Simulation summary

When dicarbonyl(cyclopentadienyl)(ethyl)ruthenium adsorbed on a full inhibitor layer of acetic acid (bound by AcOH + NH2* → C2H3O2* + NH3; 4.3 per nm²) on amorphous Si3N4 with 4.3 NH2 and 4.3 NH per nm² (1.16 nm² cell) is calculated with r²SCAN+rVV10 (remark: not checked against measurements; one patch of a glass that a learned potential made; the slab has a lower form), the molecular adsorption energy (negative if bound) is -0.84 eV.